{"compound": "low-density a-InGaZnO₄ (ρ = 5.24 g/cm³)", "system": "O atom (of a hydroxyl; neighbours Zn at 2.01 Å (which has 4 O), In at 2.26 Å (6 O), In at 2.29 Å (3 O); H at 0.972 Å; 0.97 Å from the defect) at interstitial H (charge -1; as a hydroxyl; nearest metals Zn at 2.4 Å, Ga at 2.6 Å, In at 2.6 Å, In at 2.7 Å and Ga at 2.9 Å)", "method": "DFT (r2SCAN)", "remark": "such values missed their lab check; a learned potential made the glass; metals trap two of the electrons, and in HSE06 such forms are almost never as stable as charge +1", "quadrupole coupling C_Q of ¹⁷O [MHz]": -6.15, "field-gradient asymmetry η": 0.43}
{"compound": "a-SiO₂ (4.1 OH/nm²)", "system": "reaction O-[C4H12NSi]* + MoO2Cl2 → O-MoOCl2(O[C4H12NSi])* at a full inhibitor layer of bis(dimethylamino)dimethylsilane (bound by SiMe2(NMe2)2 + H* → SiC4H12N* + C2H7N; 2.1 per nm²), A = 1.45 nm², P = 10 Pa", "method": "transition-state theory on r2SCAN+rVV10", "remark": "not checked against measurements; one patch of a glass that a learned potential made; the product can fall back, so it assumes a further step that takes 1 s; the slab has a lower form; with estimated vibrations", "log10 of the net rate per site in s⁻¹, ignoring competing reactions (250 °C)": -11.5, "log10 of the net rate per site in s⁻¹, ignoring competing reactions (400 °C)": -11.1, "log10 of the net rate per site in s⁻¹, ignoring competing reactions (550 °C)": -11.6}
{"compound": "Ir(111), with a quarter layer of O in fcc hollows (2×2)", "system": "Cl atom (bonded to Hf; one of 2 alike) of intact adsorbed HfCl4, coverage 0.98 per nm²", "method": "RPBE ΔSCF on r2SCAN+rVV10 geometries", "remark": "not checked against measurements", "core-level Cl 2p3/2 binding-energy shift (relative to Cl bonded to Hf in gaseous HfCl4, after adding the adsorbate-free surface's work function) [eV]": -2.51}
{"compound": "unmodified WO₃(001) in the monoclinic phase", "system": "ordered monolayer of the carboxylic acid C12H24O3 (R-COOH → RCOO* + H*, R = 11-hydroxyundecyl, H* on a surface anion), packing density 1.84 molecules/nm², 1 per supercell", "method": "rev-vdW-DF2", "remark": "this kind of calculation missed its lab check; such tilts were far too large; protons moved, so the layer isn't quite the equation's product", "tilt of the tails from the surface normal [degrees]": 71}
{"compound": "a-InGaO (In:Ga = 2:1)", "system": "In atom (bonded to 6 O; 3.89 Å from the defect) at an O vacancy holding one H (charge -1; as H on metal; the missing O was bonded to 2 In and 1 Ga; nearest metals In at 1.8 Å, In at 2.2 Å, Ga at 2.9 Å, Ga at 3.2 Å and Ga at 3.2 Å)", "method": "DFT (r2SCAN)", "remark": "such values missed their lab check, which had only other elements; a learned potential made the glass; it may ionize in a larger cell; metals trap two of the electrons, and in HSE06 such forms are almost never as stable as charge +1; the sign means little, as η is near 1", "quadrupole coupling C_Q of ¹¹⁵In [MHz]": 44, "field-gradient asymmetry η": 0.90}
{"compound": "beta-silicon carbide", "system": "W interstitial", "method": "DD-RSH-CAM", "remark": "a lower state may be missing; this method missed its lab check on levels", "emission width at 300 K (electron capture at charge +2) [eV]": 0.40}
{"compound": "ordered Sc₀.₁₂₅Al₀.₈₇₅N", "space_group": "Cm", "system": "Mg substitutional on Sc, ordered alloy", "method": "DD-RSH-CAM", "remark": "a lower state may be missing; this method missed its lab check", "transition level above valence band (+1/0) [eV]": 0.83, "transition level below conduction band (+1/0) [eV]": 5.18, "transition level above valence band (0/-1) [eV]": 1.44, "transition level below conduction band (0/-1) [eV]": 4.57}
{"compound": "β-Ga2O3", "space_group": "C2/m", "system": "Er on Ga's site, octahedral Ga site, neutral, 1e20 defects/cm³", "method": "r2SCAN + T-matrix and Boltzmann transport", "remark": "this method missed its lab check", "mean phonon-defect scattering rate from the mass change alone (1.5 THz) [ns⁻¹]": 1.2, "mean phonon-defect scattering rate from the mass change alone (2 THz) [ns⁻¹]": 6.2, "mean phonon-defect scattering rate from the mass change alone (3 THz) [ns⁻¹]": 63, "mean phonon-defect scattering rate from the mass change alone (4 THz) [ns⁻¹]": 51, "mean phonon-defect scattering rate from the mass change alone (6 THz) [ns⁻¹]": 24}
{"compound": "a-GaZnO (Ga:Zn = 1:1)", "system": "O atom (bonded to 2 Ga and 1 Zn; 3.18 Å from the defect) at an O vacancy holding one H (charge +1; as H on metal; the missing O was bonded to 3 Ga; nearest metals Ga at 1.7 Å, Ga at 2.0 Å, Ga at 2.7 Å, Zn at 3.2 Å and Zn at 3.2 Å)", "method": "HSE06 on r2SCAN geometries", "remark": "such values missed their lab check; a learned potential made the glass", "quadrupole coupling C_Q of ¹⁷O [MHz]": 4.94}
{"compound": "WC", "space_group": "P-6m2", "system": "Na migration by the vacancy mechanism, on W's site, paired with a vacancy of W, rich limits set by the pure elements or spontaneous vacancies, ignoring other compounds", "method": "DFT (r2SCAN)", "remark": "this method missed its lab check; may not be converged with the cell's size; diffusion in real samples may be far faster", "activation energy of diffusion with equilibrium vacancies (W-rich) [eV]": 9.27, "activation energy of diffusion with equilibrium vacancies (C-rich) [eV]": 8.80}
{"compound": "SiF₄ adsorbed on clean cubic TaN(100) (distorted)", "system": "molecularly adsorbed at 0.65 per nm²", "method": "rev-vdW-DF2", "remark": "the same calculation in r2SCAN+rVV10 missed its lab check; partly dissociated, with a bond stretched by over 18%; the thin slab distorts; the surface is metastable, as it has a lower form", "adsorption energy (negative if bound) [eV]": -1.67}
{"compound": "the gas-phase dissociative ionization e⁻ + InMe2(acac) → InMe2⁺ + acac + 2 e⁻", "system": "acac: acetylacetonato", "method": "r2SCAN-D4//ωB97X-D3(BJ)", "remark": "not checked against measurements", "thermochemical threshold energy at 0 K [eV]": 9.91}
{"compound": "tetragonal (P42/nmc) ZrO₂ with uncompensated O vacancies on 1.56% of the O sites", "system": "unstrained Zr₃₂O₆₃ supercell", "method": "DFT (LDA)", "remark": "the same calculation in r2SCAN+rVV10 missed its lab check", "energy relative to the polar Pca21 phase [meV per formula unit]": 8.1}
{"compound": "monoclinic hafnium oxide", "system": "C substitutional on O paired with a C substitutional on O, charge -1, spin 1/2, on the O site with 4 Hf at a mean 2.20 Å and the O site with 3 Hf at a mean 2.08 Å, about C1 symmetry, nucleus: Hf with 6 O at 2.02 to 2.51 Å and 1 C at 2.23 Å, 2.23 Å from the atom with the most spin", "method": "r2SCAN on HSE06 geometries", "remark": "hardly checked against measurements for such a metal; the orbital term is left out, and may be large; the isotropic part lacks core polarization", "isotropic ¹⁷⁷Hf hyperfine coupling a [MHz]": -34.9, "axial ¹⁷⁷Hf hyperfine coupling b (A∥ = a + 2b) [MHz]": 2.50}
{"compound": "a 6-atom Mo cluster on monolayer MoTe2", "system": "unreacted with the surface", "method": "r2SCAN+rVV10", "remark": "this method missed its lab check; rests on an intact structure that is metastable against reacting with the surface; the program warned about an electronic state", "energy of the heaped or upright form less the flat-lying form [eV]": -2.02}
{"compound": "cubic BAs", "space_group": "F-43m", "system": "interstitial Cr", "method": "DD-RSH-CAM", "remark": "a lower state may be missing; this method missed its lab check", "highest stable charge [e]": 1, "lowest stable charge [e]": 0.00}
{"compound": "C₂H₅* -> CH₃CH* + H* on PtSi(011) with Si termination, in the b < a < c setting", "method": "rev-vdW-DF2", "C-H distance in the transition state (breaking bond) [Å]": 1.86, "magnitude of the transition state's imaginary frequency (rigid slab) [cm-1]": 608, "net Bader charge on the adsorbate in the transition state [e]": -0.61, "zero-point correction to the forward barrier [eV]": -0.15}
{"compound": "amorphous InGaZnO_x (In/Ga/Zn molar ratio 2/2/1)", "system": "O atom (bonded to 1 In and 2 Ga at 1.82 to 2.30 Å), defect-free, melt-quenched sample 1", "method": "HSE06 on r2SCAN geometries", "remark": "such values missed their lab check; a learned potential made the glass", "quadrupole coupling C_Q of ¹⁷O [MHz]": 5.25}
{"compound": "amorphous InGaZnO_x (In/Ga/Zn molar ratio 4/2/3)", "system": "O atom (bonded to 1 In and 2 Ga; 3.12 Å from the defect) at interstitial H (charge -1; as H on metal; nearest metals Zn at 1.7 Å, In at 2.0 Å, Zn at 2.4 Å, Ga at 3.2 Å and In at 3.2 Å)", "method": "HSE06 on r2SCAN geometries", "remark": "such values missed their lab check; a learned potential made the glass; usually not the lowest form at this charge", "quadrupole coupling C_Q of ¹⁷O [MHz]": 5.34}
{"compound": "rock salt AlN with Zn on 4.17% of the cation sites and Zr on 4.17% of the cation sites", "system": "stress-free, one quasi-random Al44Zn2Zr2N48 cell", "method": "r2SCAN+rVV10", "remark": "this method missed its lab check", "energy relative to the wurtzite phase [meV per formula unit]": 314.3}
{"compound": "Al2O3 on In-terminated InP(001)", "system": "O atom (bonded to 2 Al at 1.72 to 1.81 Å with an angle of 137°; 2.7 Å into the amorphous Al2O3 from the interface) in a stack", "method": "PBEsol ΔSCF on HSE06 geometries", "remark": "atoms' shifts narrowly missed their lab check; one small model of the interface", "core-level O 1s binding-energy shift (relative to the mean line inside the amorphous Al2O3) [eV]": -1.39, "initial-state part of the O 1s shift (relative to the mean line inside the amorphous Al2O3) [eV]": -0.98, "final-state (screening) part of the O 1s shift (relative to the mean line inside the amorphous Al2O3) [eV]": -0.41}
{"compound": "TiF4 adsorbed on bare Cu(111)", "system": "coverage 1.14 per nm², intact", "method": "r2SCAN+rVV10", "shortest bond from adsorbate Ti to surface Cu [Å]": 3.58, "largest change in Ti-F bond length on adsorption [Å]": 0.011}
{"compound": "hexafluorobutadiene adsorbed on Ru(0001), with a full layer of H in fcc hollows", "system": "molecularly adsorbed at 0.99 per nm²", "method": "r2SCAN+rVV10", "remark": "at best metastable, as a reacted form is lower in r2SCAN+rVV10", "shortest nonbonded distance from adsorbate C to surface Ru [Å]": 3.62}
{"compound": "bare anatase TiO2(101)", "system": "surface Ti atom (bonded to 5 O, and to Cl of the adsorbate; 0.7 Å below the adsorbate-free surface's top heavy atom; one of 3 alike) beside the adsorbed product of the step MoO2Cl* → MoO2* + Cl* (earlier: MoO2Cl2 dissociates at its bond to Cl), coverage 0.86 per nm²", "method": "PBEsol ΔSCF on r2SCAN+rVV10 geometries", "remark": "its lab check passed, but had no case like this; the product may have lower forms; less sure for a transition metal in a compound", "core-level Ti 2p3/2 binding-energy shift (relative to the substrate's own line) [eV]": 0.07}
{"compound": "gaseous Co(CH2CHCH2)(CO)3", "system": "10 Pa in N₂ diluent (100 Pa)", "method": "unimolecular rate theory on ωB97M(2)//PBE0-D3(BJ)", "remark": "the same calculation in ωB97M-V missed its lab check on main-group rates", "log10 of an upper bound on the total one-step unimolecular decomposition rate in s⁻¹ (100 °C)": -3.8, "log10 of an upper bound on the total one-step unimolecular decomposition rate in s⁻¹ (200 °C)": 0.8, "log10 of an upper bound on the total one-step unimolecular decomposition rate in s⁻¹ (300 °C)": 3.6, "log10 of an upper bound on the total one-step unimolecular decomposition rate in s⁻¹ (400 °C)": 5.1, "temperature at which an upper bound on the total one-step unimolecular decomposition rate reaches 0.01 s⁻¹ [°C]": 135}
{"compound": "transition state of the gas-phase ligand metathesis of SiCl₄ with SiH₃N(CH₃)₂ yielding SiCl₃N(CH₃)₂ and SiH₃Cl", "system": "singlet PES", "method": "ωB97X-D3(BJ)", "magnitude of the imaginary frequency [cm-1]": 219, "total Hirshfeld charge on the first reactant's atoms [e]": -0.14}
{"compound": "gas-phase dissociative ionization e⁻ + Hf(EtCp)(NMe2) → Hf(NMe2) + EtCp⁺ + 2 e⁻", "method": "B2GP-PLYP-D3(BJ)//ωB97X-D3(BJ)", "remark": "not checked against measurements; a ground state's spin is unsure", "thermochemical threshold energy at 0 K [eV]": 12.04}
{"compound": "XeF2 adsorbed on Si(100)-(2×1), with one Cl on each dimer atom", "system": "coverage 0.85 per nm², intact", "method": "r2SCAN+rVV10", "remark": "at best metastable, as a reacted form is lower in r2SCAN+rVV10", "shortest nonbonded distance from adsorbate Xe to surface Cl [Å]": 3.66, "largest change in Xe-F bond length on adsorption [Å]": 0.047}
{"compound": "amorphous In-Ga oxide (In:Ga = 3:1)", "system": "O atom (bonded to 4 In; 2.96 Å from the defect) at an O vacancy (charge 0; the missing O was bonded to 3 In; nearest metals In at 1.7 Å, In at 2.0 Å, In at 2.1 Å, In at 3.7 Å and In at 3.7 Å)", "method": "LAK on r2SCAN geometries", "remark": "such values missed their lab check; a learned potential made the glass; the structure isn't a minimum in HSE06; it may ionize in a larger cell", "quadrupole coupling C_Q of ¹⁷O [MHz]": 3.02}
{"compound": "the gas-phase reaction [AlFCl2]2 → 2 AlFCl2", "method": "ωB97M-V//PBE0-D3(BJ)", "dissociation enthalpy at 298 K [kJ/mol]": 189.1, "Gibbs energy of reaction at 298 K and 1 bar [kJ/mol]": 131, "Gibbs energy of reaction at 500 K and 1 bar [kJ/mol]": 90, "Gibbs energy of reaction at 700 K and 1 bar [kJ/mol]": 50}
{"compound": "loss of one H atom from adsorbed MoO(C₂H₅)Cl₂ to the Mo(110) surface, leaving MoO(C₂H₄)Cl₂* and H*", "method": "rev-vdW-DF2", "C-H distance in the transition state (breaking bond) [Å]": 1.47, "magnitude of the transition state's imaginary frequency (rigid slab) [cm-1]": 845, "net Bader charge on the adsorbate in the transition state [e]": -2.30, "zero-point correction to the forward barrier [eV]": -0.18}
{"compound": "calcium-doped Hf₀.₅Zr₀.₅O₂, monoclinic P21/c polymorph, 6.25% cation-site substitution, 3.12% of O sites vacant as compensation", "system": "0 GPa, Hf₁₅Zr₁₅Ca₂O₆₂ quasirandom supercell, single configuration", "method": "hybrid DFT (HSE06)", "mean static permittivity (at fixed strain)": 17.8, "lowest principal static permittivity (at fixed strain)": 15.3, "middle principal static permittivity (at fixed strain)": 18.6, "highest principal static permittivity (at fixed strain)": 19.5}